Ru(hfac)(CO) adsorbed on Ru(0001), hfac: hexafluoroacetylacetonate
functional: optB88-vdW//rev-vdW-DF2
remark: the same calculation in rev-vdW-DF2 missed its lab check
formation energy referenced to solid Ru and gas-phase CH₄, H₂O, HF and H₂: 9.34 eV